DFT results

Compound; Symmetry; Case; Theory; Theoretical smallest direct gap [eV]
Ba2MgBi2(100); Cmc2_1, #36; d_slab = 5.0 Å; PBEsol; 0.992